First-principles data

- clean GaAs(111)B-(2×2) surface, neutral S atom on As's site, 1.66 nm² cell: r2SCAN+rVV10 (remark: includes a rearrangement of the surface) mean length of the S atom's bonds to the host (in an adatom's place) 2.26 Å, mean length of the S atom's bonds to the host (in the top atomic layer (a site that bears an adatom)) 2.39 Å
- amorphous 1:4:1 indium-gallium-zinc oxide, O atom (neighbours Ga at 1.81 Å (which has 4 O), Zn at 1.88 Å (4 O), Zn at 2.05 Å (4 O); 2.63 Å from the defect) at an O vacancy (charge +2; the missing O was bonded to 2 In and 1 Ga; nearest metals In at 2.3 Å, Ga at 2.7 Å, In at 2.8 Å, Ga at 3.1 Å and Ga at 3.3 Å): r2SCAN ΔSCF (remark: not checked against measurements; a learned potential made the glass; without the cell's charged background, about 0.2 eV higher per unit of positive charge) ΔBE(O 1s) relative to the O mean in the defect-free film -0.44 eV
- hexafluorobutadiene adsorbed on hydroxylated wurtzite ZnO(0001), with 5.6 bridging OH per nm², coverage 0.92 per nm², intact: rev-vdW-DF2//r2SCAN+rVV10 (remark: not checked against measurements; the slab has an unscreened polarization field; a bond of the surface opens) adsorbate binding energy E_b (more negative = stronger binding) -2.25 eV
- formation of C₂H₅* and I* from CH₃CH₂I* on the Mo(110) slab with EtCp preadsorbed at a surface density of 2.3 nm⁻², 1.75 nm² cell: r2SCAN+rVV10//rev-vdW-DF2 (remark: not checked against measurements) reaction energy with each species adsorbed separately -2.15 eV
- reaction Ge(OH)₂F-GeH₃ + H2O (Ge-Ge cleavage, aqueous, Ge cluster model), 3 further explicit waters, in pure water, associative path: r2SCAN-D4/SMD//B3LYP-D4 (remark: this method missed its lab check; ωB97M-V's barriers for Ge and SiGe are far above those from measured etch rates) Gibbs free energy barrier at 25 °C (largest rise from the reactants or any preceding minimum) 149.1 kJ mol⁻¹, decadic logarithm of the Eyring–Polanyi rate per bond in s⁻¹ at 25 °C in neat water -13.3
- gaseous CH2FCHF2, name: 1,1,2-trifluoroethane: binary-encounter-Bethe (BEB) theory on G0W0 levels//ωB97X-D3(BJ) (remark: not checked against measurements) k_iz (Maxwellian, T_e = 2 eV) 2.6e-17 m³/s, k_iz (Maxwellian, T_e = 3 eV) 4e-16 m³/s, k_iz (Maxwellian, T_e = 5 eV) 4.3e-15 m³/s, k_iz (Maxwellian, T_e = 10 eV) 3.4e-14 m³/s
- amorphous 2:3:1 indium-gallium-zinc oxide, metal atom (of those within 4 Å) whose 1s level changes most at interstitial H (charge +1): HSE06 ΔSCF on r2SCAN geometries (remark: not checked against measurements; a learned potential made the glass; some sites include a lasting rearrangement of the glass) 1σ width of the Ga 2p core-level shift (CLS) distribution for the 20 sites where that species is Ga 0.24 eV
- reaction Al(N(CH3)2)3* → Al(N(CH3)2)2* + N(CH3)2* on Al-terminated RuAl(100) precovered with 14.9 Al per nm², 1.61 nm² cell: harmonic transition-state theory on RPBE//rev-vdW-DF2 (remark: the layer is metastable; may be too fast, as any rise to the separated fragments isn't counted) log10 of the reactive uptake coefficient per gas-surface collision at T = 300 °C -6.5
- 4H-carborundum in P6₃mc, carbon-on-silicon antisite paired with a silicon-on-carbon antisite (CSi–SiC), 4H polytype, charge +1, Cs symmetry: RPBE at r2SCAN's lattice average C–C bond length over 3 bonds to the defect C in a 96-site supercell with one k-point 1.644 Å, d(Si–C) at the defect (96-atom host supercell, 1 k-point) 1.850 Å
- reaction Ti(N(CH3)2)2Cl2* → Ti(N(CH3)2)2Cl* + Cl* on Al-terminated Al3Ti(110) precovered with 17.1 Al per nm², 1.4 nm² cell: harmonic transition-state theory on rev-vdW-DF2 (remark: this method missed its lab check on clean surfaces' barriers; may be too fast, as any rise to the separated fragments isn't counted) log10(k_1/s⁻¹), forward step, T = 200 °C 9.7, log10(k_1/s⁻¹), forward step, T = 300 °C 10.3, log10(k_1/s⁻¹), forward step, T = 400 °C 10.8, log10 of the reactive uptake coefficient per gas-surface collision at T = 300 °C -1.4
- the reaction SiH3CH3* → CH3* + SiH3* on Si-terminated NbSi2(10-12) precovered with 16.3 F per nm², 1.53 nm² cell: optB88-vdW//rev-vdW-DF2 (remark: the same calculation in rev-vdW-DF2 missed its lab check on clean surfaces' barriers; the surface itself rearranges; the layer rearranges into a higher form than its reference, and a lower one may exist; the layer has a lower arrangement that the search missed; may include a further rebuilding of the surface; a lower path, on which other bonds change too, may exist) E_a,rev (from separately adsorbed products) 4.04 eV
- amorphous oxide of In and Zn in the atomic ratio 1:2, O atom (bonded to 1 In and 2 Zn; to 2 In and 2 Zn without the defect; 3.21 Å from the defect) at interstitial H (charge -1; as H on metal; nearest metals Zn at 1.6 Å, Zn at 1.9 Å, In at 2.2 Å, Zn at 3.0 Å and In at 3.4 Å): HSE06 on r2SCAN geometries (remark: such values missed their lab check; a learned potential made the glass; usually not the lowest form at this charge) NQCC C_Q for ¹⁷O 4.55 MHz